Simulation summary

compound, space group, case, functional, remark, result
LaCaSi2, -, "film, in (001) orientation,, about 13 Å thick (on the ordered crystal's own axes)", HSE06, -, calculated VBM–CBM gap 0.0 eV
Al2CuPd6(001), "Fmmm, No. 69", 18.2 Å film, HSE03, doubtful: it includes the strain energy of another functional's geometry, surface energy γ 1.5 J m-2